DFT results

compound	symmetry	system	theory	E_ZPL (hole capture, initial charge 0) [eV]	relaxation energy for hole capture in charge state 0 [eV]	avg. phonon energy (h⁺ capture at q = 0) [meV]	classical barrier for nonradiative hole capture in charge state 0 [eV]	FWHM at 300 K of the luminescence from hole capture by a centre of charge 0 [eV]
InAl3P4	P-43m	I on P's site, an ordered alloy	r2SCAN with HSE06 band edges	1.92	0.24	29	2.90	0.28